Calculations on LaYAl2 (Imm2) with DFT (r2SCAN) yield a reflectance at 450 nm of 59 %, a reflectance at 550 nm of 59 %, a reflectance at 633 nm of 60 % and a reflectance at 650 nm of 60 %.
With DFT (r2SCAN), we obtain for tetragonal NbPt12Sn3 (P4/mmm) a reflectance at 450 nm of 58 %, a reflectance at 550 nm of 60 %, a reflectance at 633 nm of 59 % and a reflectance at 650 nm of 59 %.